First-principles data

At the HSE03 level, BeHgZn2S4(11-20) [R3m] (9.4 Å thin film) shows a calculated VBM–CBM gap of 2.51 eV.

According to r²SCAN, rhenium incorporated on the titanium sublattice in TiRh3 [Pm-3m] (substituted fraction x = 1/8) has a cell parameter a of 3.819 Å, a doped-site bond distance d_avg, averaged over the 12 nearest neighbours of 2.674 Å and an atomic volume change ΔΩ/Ω_0 of -0.125 %.

According to r2SCANh, Si substituting for Tl in Cs2NaTlF6 [Fm-3m] (1 in 4) (remark: doubtful: the k-mesh, or the interpolation on it, may be too coarse) has a calculated largest eigenvalue gap in the neighborhood of the Fermi level of 4.434 eV, a total spin moment per cell of 1 μB and a maximum atom-resolved spin moment of 0.085 μB.

At the HSE level, titanium incorporated on the lanthanum sublattice in La2FeZnO6 [R-3] (substituted fraction x = 1/8) shows a total spin moment per cell of 17 μB and a maximum atom-resolved spin moment of 4.100 μB.

At the HSE level, neutral antisite tin on the zinc sublattice in Zn2SnSi2O8 [C2/m] (26-atom host supercell) shows a calculated largest eigenvalue gap in the neighborhood of the Fermi level of 1.865 eV and a calculated E_gap (HOMO-LUMO) of 1.865 eV.

According to HSE, a neutral vacant titanium site (site 4 of 4) in Ti6InBi [Amm2] (32-atom host supercell) (remark: doubtful: the average over energy may be far from the value at the Fermi level itself, and can even change the other way) has a density of states within about 0.4 eV of the Fermi energy of 0.783 states/eV per atom.

According to LDA, a neutral N vacancy in Ca6Mg2N [Fm-3m] (36-atom cell) has a density of states within about 0.4 eV of the Fermi energy of 0.875 states/eV per atom.

According to r²SCAN, the (0001) surface of La3Co3Bi [P63/m] (10.6 Å film) has an average distance from each atom to its closest neighbor of 2.588 Å, a distance between the top and bottom atomic planes of the slab of 9.116 Å and a minimum interatomic distance of 2.253 Å.

At the GGA-PBEsol level, ordered Ge0.75Si0.25O2 [P2/m] shows a static dielectric constant ε_0 of 13.3.

According to LDA, Ag3Cu2Al3(11-20) [R3m] (4.2 Å thin film) (remark: doubtful: it includes the strain energy of another functional's geometry) has a specific surface energy of 1.34 J m-2.

At the r²SCAN level, Ti6Al2P [P-62m] shows a density of states within about 0.4 eV of the Fermi energy of 0.815 states/eV per atom.

According to r²SCAN, aluminum incorporated on the boron sublattice in LiBC4N4 [P-43m] (substituted fraction x = 1/4) has a substitution energy E_sub of -0.04 eV.

At the HSE level, the (11-20) surface of Ti3TaC2N2 [R-3m] (4.6 Å film) shows a vacuum work function of 3.66 eV.

At the HSE level, a (110) thin film of Co2Pt2NiAl (thickness ≈ 8 Å, B substituted for the outermost Al) shows a calculated VBM–CBM gap of 0.00 eV.

At the HLE16 level, antimony incorporated on the tellurium sublattice in InBiTe [Pnma] (substituted fraction x = 1/8) (remark: doubtful: the moment doesn't fit the electron count, so bands are partly filled on this k-mesh) shows a total spin moment per cell of 0.559 μB and a maximum atom-resolved spin moment of 0.144 μB.

According to GGA-PBEsol, the (100) surface of AgCuAl [I4mm] (4.7 Å film) has a density of states within about 0.2 eV of the Fermi energy of 0.314 states/eV per atom.

At the HSE level, a (10-10) thin film of HfZr2C3 (around 11 Å thick, {211} surface in the parent cubic setting, substitutional B on the outermost C sites) shows a vacuum work function of 3.77 eV.

At the r²SCAN level, LaIrCoO6 [P312] shows a magnetization M of 0.33 Bohr magnetons per atom.

According to GGA-PBEsol, La2ScAg(1 1 0) [P4mm] (5.0 Å thin film) has a specific surface energy of 0.91 J m-2.

At the optB88-vdW level, ordered In0.8Ga0.2P(1 0 0) [I-4] (13.7 Å thin film) shows a calculated smallest direct gap of 1.115 eV. As measured, bulk In0.8Ga0.2P (alloy, F-43m) has a band gap of 1.54 eV (single crystal, 300 K, direct, absorption).

At the GGA-PBEsol level, Ba2SrLu2O5Te [I4/mmm] shows an atomic volume of 19.3 Å³ per atom.

At the WC level, Rh3Sn(1 0 0) [I4/mmm] (5.9 Å thin film) shows a density of states within about 0.2 eV of the Fermi energy of 1.098 states/eV per atom.

At the HSE12s level, Sc4Au2CuGa(11-20) [R-3m] (11.7 Å thin film) (remark: doubtful: it includes the strain energy of another functional's geometry) shows a specific surface energy of 1.28 J m-2.

According to optB86b-vdW, the (001) surface of NiBiSe [P213] (9.2 Å film) has a vacuum work function of 4.47 eV.